formula	symmetry	case	method	remark	result
bixbyite indium(III) oxide	Ia3̄, cubic	tungsten–aluminum complex (W_In–Al_In), most stable geometry for each charge state	HSE06 hybrid DFT	not checked against measurements	formation energy change ΔE_form at the VBM for defect charge +3 and a -1.5% hydrostatic change in cell volume -162 meV; formation energy change ΔE_form at the VBM for defect charge +3 and a +1.5% hydrostatic change in cell volume 150 meV; strain-induced change in formation energy of the defect in charge state +3 with the Fermi level at the valence band maximum, most favourable orientation, (001) biaxial strain of -2% -150 meV; strain-induced change in formation energy of the defect in charge state +3 with the Fermi level at the valence band maximum, most favourable orientation, (001) biaxial strain of +2% 223 meV; ΔE_form (-1% strain, uniaxial stress ∥ [110], q = +3, EF at VBM, most stable orientation) -29 meV; ΔE_form (+1% strain, uniaxial stress ∥ [110], q = +3, EF at VBM, most stable orientation) 29 meV
the aqueous cleavage of the Ge-O bond of Ge(GeH3)2(OH)-OGeH3 (a cluster model of germanium's native oxide) by H3PO4	-	3 further explicit waters, etchant at 1 mol/L, associative path	ωB97M-V/SMD//B3LYP-D4	this method missed its lab check	gas-phase electronic contribution to ΔG‡ at 25 °C 32.0 kJ mol⁻¹; solvation contribution to the Gibbs free energy of activation (implicit solvent, 25 °C) -59.3 kJ mol⁻¹; ZPE correction to the activation free energy at 25 °C 4.1 kJ mol⁻¹; thermal enthalpy contribution to ΔG‡ at 25 °C -2.4 kJ mol⁻¹; −TΔS contribution to ΔG‡ at 25 °C 65.1 kJ mol⁻¹